Calculated properties

B27 TiSi(001), 12.4 Å thin film by PBEsol → electronic DOS in a window of about ±0.2 eV centered on the Fermi energy 0.778 states/eV per atom
ordered In0.2Al0.8P0.6As0.4 (R3m), neutral missing Al atom (site 1 of 4), 40-atom host supercell by PBE (remark: doubtful: the moment doesn't fit the electron count, so bands are partly filled on this k-mesh) → calculated widest band gap in the vicinity of the Fermi level 0.705 eV, calculated electronic gap between occupied and empty levels 0.000 eV
hP12-WB2, neutral missing B atom (site 1 of 3), 48-atom host supercell by r²SCAN → average nearest-neighbor outward relaxation at the defect site 0.006 Å, maximum displacement of a host atom from its unrelaxed position 0.067 Å
ScZrCo2In (Cmmm) by LDA → calculated band-gap energy 0.00 eV